Computed values

r2SCAN ΔSCF on r2SCAN+rVV10 geometries run on α-cristobalite SiO2(101) with 4.9 single silanols per nm², C atom (in a molecule with no bond to the surface; bonded to 2 H and 2 C) of intact adsorbed (3-aminopropyl)triethoxysilane, coverage 0.61 per nm² (remark: its lab check passed, but had no case like this) finished: C 1s binding energy (referenced to the vacuum level of the adsorbate-free surface, calibrated to one measured line) = 290.64 eV